Simulation summary

Formula	Symmetry	System	Method	Formation energy per atom [eV per atom]	experiment
trigonal KNb2CTe2	P-3m1	-	r2SCAN	-0.6	-
LaRu4Be4	P42/n	-	r2SCAN	-0.2	-
rhombohedral La3Mn2Fe3O12	R3	-	PBE+U	-2.5	-
Li3Cr2O5	P-1	-	r²SCAN+U	-2.3	-
tetragonal MnTcO4	I41md	-	r²SCAN+U	-1.8	-
orthorhombic Ba(OH)2·H2O	Pnn2	-	r²SCAN+rVV10	-1.6	Ba(OH)2(H2O) (phase not stated): formation enthalpy -298.4 kcal/mol (298 K)
Nb2Br7F3	C2	-	vdW-DF-cx	-1.5	-
UNb3B6	Amm2	-	PBE	-0.2	-
trigonal HgTaO3	P-31m	-	r2SCAN	-2.2	-
orthorhombic MnZn2As2	Pmmn	-	HSE06	-0.3	-
monoclinic CsCuO2	C2/c	spin polarisation off	r²SCAN+U	-1.2	-
pyrite-type IrS2	-	-	r2SCAN	-0.4	IrS2 (Pnma): formation enthalpy -144.8 kJ/mol (298 K)
cubic Li4PbO4	P-43m	-	r²SCANh	-1.7	-
cubic CsBe2F5	P4132	-	r²SCAN0	-3.5	-
orthorhombic DyPdSn2	Cmcm	-	PBE	-0.7	-
monoclinic RbAgI3	P21/c	-	r2SCAN	-0.8	-